Calculated properties

compound  case  theory  remark  Bader charge of Cu (ground state) [e]  Bader charge of Cu (with the core hole, counting its charge) [e]  range of the initial-state Cu 2p3/2 shifts over the like atoms (highest less lowest) [eV]
pristine Cu(111)  surface Cu atom (bonded to H and 9 Cu; level with the adsorbate-free surface's top heavy atom; one of 3 alike) beside reacted HBr (split into Br (on Cu) and H (on Cu)), surface coverage 1.14 nm⁻²  r2SCAN on r2SCAN+rVV10 geometries  other products may be lower  0.08  0.56  0.07